First-principles data

monoclinic AgCdInS3 in P21 / DFT (r2SCAN) / net moment: 0.00 μB per atom
monoclinic LaTaO4 in C2/c / DFT (r2SCAN) / density: 7.70 g/cm³ / energy above competing phases: 7 meV/atom
cubic SrZrO3 in Pm-3m / r2SCAN+rVV10 / density: 5.32 g/cm³ / energy above competing phases: 54 meV/atom / cohesive energy: 6.89 eV/atom [expt.: density 5.48 g/cm³ (cubic perovskite, pycnometry)]
tetragonal TlAlSi2P4 in P-42m, (001) surface plane / HSE06, with the vacuum from r2SCAN+rVV10 / ionisation energy by HSE06: 4.18 eV / electron affinity by HSE06: 2.84 eV
YCuSe2 in P2/m / DFT (r2SCAN) / net moment: 0.00 μB per atom
cubic La3Tl in Pm-3m / DFT (PBE) / energy of formation: -0.24 eV per atom
tetragonal ZrGeTe in I4/mmm, (001) surface plane / r2SCAN+rVV10 / surface energy: 0.28 J/m²
triclinic InSnF3 in P-1 / optB86b-vdW / energy of formation: -2.10 eV per atom
tetragonal Hg4In3Ga5S16 in I-4 / r2SCAN+rVV10 / net moment: 0.00 μB per atom
Si: silicon with 1 B and 2 Sb added, and 2 Si removed, structure 15f95d / our DFT code (PBEsol) / energy from the start: -0.48 eV
β-MoB in Cmcm / DFT (r2SCAN) / net moment: 0.00 μB per atom
Y3Te2Se2 in R-3m / optB86b-vdW / net moment: 0.00 μB per atom
Pd3Au/Re(0001) at −0.5% strain, 180 °C / RPBE / lowest exchange energy with the second layer: 1.22 eV / CO adsorption energy: -0.892 eV
tetragonal Ge3S4F4 in P-4 / r2SCAN+rVV10 / volume: 19.4 Å³ per atom
trigonal Ba3Mg6Bi5Sb in P31m / a search for surface states (r2SCAN) / calculated gap at the face: 1.11 eV
orthorhombic LaY2Pt in Pnma / DFT (r2SCAN) / energy of formation: -0.72 eV per atom
HfPtSn in F-43m / DFT (r2SCAN) / density: 12.80 g/cm³ / energy above competing phases: -231 meV/atom / cohesive energy: 6.19 eV/atom
InP (dopant: Mg, doping level: 2.3×10¹³/cm³, strain: +0.6%) / VASP (PBEsol) / binding energy: 28.3 meV / rms radius: 3.49 nm / freeze-out temperature: 38.8 K
cubic LiScSb in F-43m / DFT (r2SCAN) / net moment: 0.00 μB per atom
Ca3La8N9H2 in C2/m, (10-3) surface / r2SCAN+rVV10 / surface energy: 0.89 J/m²
monoclinic PbThI6 in P21/m / r2SCAN+rVV10 / volume: 38.6 Å³ per atom
monoclinic CoNbO4 in C2/m / r2SCAN+rVV10 / energy of formation: -2.23 eV per atom
monoclinic BiCd2O2(PO4) in Cc / DFT (r2SCAN) / energy of formation: -1.80 eV per atom
tetragonal TaSiAs in P4/nmm / DFT (r2SCAN) / net moment: 0.00 μB per atom